According to WC, AlB3N4 in R3m (remark: doubtful: it includes the strain energy of another functional's geometry) has a formation enthalpy of -1.32 eV/atom.
At the r2SCAN+D3(BJ)-ATM+SOC level, CaPtAl in Pnma (remark: doubtful: it includes the strain energy of another functional's geometry) shows a formation enthalpy of -1.02 eV/atom.
At the SCAN level, Sr4HfTiO8 in Cmmm shows a calculated band gap of 3.07 eV.
At the r2SCAN+SOC level, substitutional Hg on the Ga site (HgGa) (next to 2 Ca, 8 Ga and 2 Ir) in CaIrGa4 in Pmma (sublattice concentration 1/16) shows an average DOS within approximately ±0.4 eV of the Fermi level of 0.286 states/eV per atom.
According to r2SCAN meta-GGA, a (110) thin film of Ba3Zn2Ge4 (~8 Å thick, indexed on the ordered crystal's axes, outermost Zn replaced by Cd) has a vacuum work function of 2.81 eV.
At the DFT (PBEsol) level, Zr5RuFe4(110) in P4/mmm (film thickness 8.9 Å) shows a mean nearest-neighbour (NN) spacing of 2.627 angstrom, a slab thickness between the outermost nuclei of 6.866 angstrom and a shortest interatomic distance d_min of 2.536 angstrom.
According to r2SCAN+SOC, Y6BiSe5(010) in C2/m (film thickness 12.3 Å) (remark: doubtful: it includes the strain energy of another functional's geometry) has a surface energy σ of 0.90 J m-2.
At the r2SCAN meta-GGA level, substitutional O on the S site (OS) (site 1 of 2) in BaSr2S3 in Immm (sublattice concentration 1/15) shows a unit-cell parameter a of 4.330 angstrom, a b-axis lattice constant of 6.103 angstrom, a unit-cell parameter c of 13.03 angstrom, an average distance from the impurity site to the 6 nearest atoms of 2.894 angstrom and a lattice volume change on a per-atom basis of -2.663 %.
At the HSE06+D3(BJ) level, substitutional Ge on the Bi site (GeBi) in Sr3Bi2Se6 in R-3m (sublattice concentration 1/6) (remark: doubtful) shows a calculated largest spacing between adjacent energy levels near the Fermi level of 0.701 eV.
At the DFT (PBEsol) level, Ta4Ru(110) in I4/m (film thickness 5.1 Å) shows a surface energy σ of 3.45 J m-2.
At the DFT (PBEsol) level, a (001) thin film of MnBiSe2Br (around 13 angstroms thick, outermost bismuth swapped out for indium) shows an average DOS within approximately ±0.2 eV of the Fermi level of 0.259 states/eV per atom, a spin polarisation in the vicinity of the Fermi level of 99.85 % and a largest atomic spin magnetic moment of 4.097 μ_B.
At the r2SCAN meta-GGA level, Ir substituting for Ge in GeS2 in I-42d (10% Ir) shows a M_tot per cell of 1 μ_B and a largest atomic spin magnetic moment of 0.410 μ_B.